DFT results

With r2SCAN, we obtain for BaH7Rh2 (space group Cmmm) an E_f of -0.36 eV per atom. Calculations on Ba3F6K (space group P-3m1) (nonmagnetic calculation) with rev-vdW-DF2 yield an E_f of -3.54 eV per atom. Calculations on half-Heusler FeSbV with PBEsol yield an E_f of -0.25 eV per atom. With r2SCAN+rVV10, we obtain for LiSrBiTe (space group I4/mmm) an E_f of -1.20 eV per atom. Calculations on Ba3GeS4 (space group Cm) with r2SCAN yield an E_f of -1.80 eV per atom. Calculations on Au2Sr (space group P6/mmm) with r2SCAN+rVV10 yield an E_f of -0.74 eV per atom. Calculations on Br2Sb (space group P4/nbm) with r2SCAN+D4 yield an E_f of -0.47 eV per atom. With HSE06, we obtain for LaPS (space group Pnma) an E_f of -1.79 eV per atom. Calculations on sodium magnesium phosphate (space group Pc) with r2SCAN+rVV10 yield an E_f of -2.70 eV per atom. With r2SCAN, we obtain for AuLaO2 (space group R-3m) an E_f of -2.37 eV per atom. With PBEsol, we obtain for Cs3Ga8Mg (space group I-4m2) an E_f of -0.15 eV per atom. With r2SCAN+rVV10, we obtain for Ag2HgSnTe4 (space group I-42m) an E_f of -0.07 eV per atom. Calculations on Cs3BiTeO6 (space group R3m) with HSE06 yield an E_f of -1.17 eV per atom. Calculations on Sn4Sb3 (space group C2/m) with r2SCAN+rVV10 yield an E_f of 0.01 eV per atom. With r2SCAN+rVV10, we obtain for rock salt lead(II) telluride an E_f of -0.49 eV per atom. As measured, it has a formation enthalpy of -70.71 kJ/mol. Calculations on LiMgPS4 (space group I-4) with r2SCAN yield an E_f of -0.98 eV per atom. Calculations on HgNaSe (space group C2/m) with r2SCAN yield an E_f of -0.71 eV per atom. Calculations on As2O9Si3 (space group I-43m) with r2SCAN+rVV10 yield an E_f of -2.42 eV per atom. Calculations on N4Si2Th (space group I-4) with r2SCAN yield an E_f of -1.44 eV per atom. Calculations on Li3NO3W (space group Pc) with r2SCAN yield an E_f of -1.98 eV per atom. With r2SCAN, we obtain for C4CdMgN4S4 (space group Pc) an E_f of -0.09 eV per atom. Calculations on CaLiP (space group P4/nmm) with r2SCAN+rVV10 yield an E_f of -1.19 eV per atom. Calculations on Au3Cd (space group P6_3/mmc) with PBEsol yield an E_f of -0.14 eV per atom. With PBEsol, we obtain for P2VW (space group Imm2) an E_f of -0.74 eV per atom.